According to r2SCAN+U, CsCrV$_{2}$O$_{7}$ in P2/c has a formation energy of -2.4 eV/atom.

According to rev-vdW-DF2, HfSn15H64 in P1 has a formation energy of 0.3 eV/atom.

At the r2SCAN+rVV10 level, BiCoSb$_{14}$Te$_{24}$ in Cm shows a formation energy of -0.1 eV/atom.

At the HSEsol level, Rb$_{24}$BaCd$_{7}$I$_{40}$ in I$\bar{4}$m2 shows a formation energy of -1.4 eV/atom.

At the r2SCAN meta-GGA level, Li$_{2}$MgSiO$_{4}$ in Pc shows a formation energy of -2.8 eV/atom.

According to r2SCAN+rVV10, LaMnC in P4/nmm has a formation energy of -0.2 eV/atom.

At the r2SCAN meta-GGA level, Y11Ge10 in I4/mmm shows a formation energy of -1.0 eV/atom.

At the HSE06+D3 level, NaSnP in P6$_{3}$mc shows a formation energy of -0.4 eV/atom.

At the r2SCAN meta-GGA level, Y$_{3}$MgRu$_{2}$ in P4/mmm shows a formation energy of -0.3 eV/atom.

At the optB88-vdW level, In$_{3}$Te$_{4}$ in R$\bar{3}$m shows a formation energy of -0.3 eV/atom.

According to r2SCAN meta-GGA, Ta11V4 in P42/mnm has a formation energy of 0.0 eV/atom.

At the r2SCAN meta-GGA level, V$_{2}$Cr$_{3}$Si$_{3}$ in Ibam shows a formation energy of -0.4 eV/atom.

At the r2SCAN+rVV10 level, NdAg3Te3 in R-3, no. 148 shows a formation energy of -0.7 eV/atom.

At the r2SCAN+rVV10 level, Gd2NBr2 in P-3m1 shows a formation energy of -1.9 eV/atom.

At the r2SCAN meta-GGA level, Hg$_{2}$ZnS$_{3}$ in Cmc2$_{1}$ shows a formation energy of -0.5 eV/atom.

At the r2SCAN+U level, SrMg$_{24}$Zn$_{4}$Ni$_{3}$O$_{32}$ in I4/mmm shows a formation energy of -2.7 eV/atom.